SnFe6As in P-6m2, No. 187, -3% (0001) biaxial strain / revPBE / magnetic moment 1.74 μB/atom
CrP in I4/mmm / DFT (LDA) / magnetic moment 0.00 μB/atom
FeCoGeSi in P21, +1.5% biaxial strain in the (001) plane / DFT-PBEsol / magnetic moment 0.26 μB/atom
Lu2CoO4 in Pnma / DFT (r2SCAN) / magnetic moment 0.00 μB/atom
Cr2Y5B7 in Cmmm, No. 65 / DFT-PBE / magnetic moment 0.13 μB/atom
MnFeBiSrO6 in R3, No. 146, [0001] axis strained uniaxially by -3% / DFT (LDA) / magnetic moment 0.79 μB/atom
Co3Nb in Pm-3m, No. 221, fixed NbRu3 cell / RPBE / magnetic moment 0.46 μB/atom [lab value: unstrained Co3Nb (C15, Fd-3m): saturation moment per atom = 0.128 μB]
NbCrHfN3 in Imm2, No. 44, at p = 16 GPa / DFT-PBEsol / magnetic moment 0.30 μB/atom
VTiSe2Te2, isolated sheet, in-plane strain: -2%, biaxial / DFT (LDA) / magnetic moment 0.10 μB/atom
PtCoBr4, isolated sheet / optB86b-vdW / magnetic moment 0.51 μB/atom
Fe8SiGe3 in P-6m2, at 2.5 GPa / DFT-PBEsol / magnetic moment 1.10 μB/atom
CrFe2Rb5O6 in I-42d, No. 122 / DFT (r2SCAN) / magnetic moment 0.36 μB/atom
α-manganous sulfate, spin-polarized, FM / PBE+U / magnetic moment 0.83 μB/atom
Pd5Co2Mn in Pm, No. 6 / PW91 / magnetic moment 1.12 μB/atom
CoMo2 in Fm-3m, No. 225 / DFT-PBE (remark: not the ground state; doubtful) / magnetic moment 0.10 μB/atom
L12 Pt3Ni in Pm-3m, No. 221 / DFT (r2SCAN) (remark: doubtful) / magnetic moment 0.45 μB/atom